Computed values

Formula; Symmetry; Case; Method; Remark; Substitution energy E_sub [eV]
CaMgLaAg; P4mm; Cd substituting for Mg, 1 in 8; r²SCAN+SOC; doubtful: it includes the strain energy of another functional's geometry; -0.6
BaRh2Zn2; I4/mmm; Sr_Ba defect, substituted fraction x = 1/5; DFT-PBEsol; -; -0.2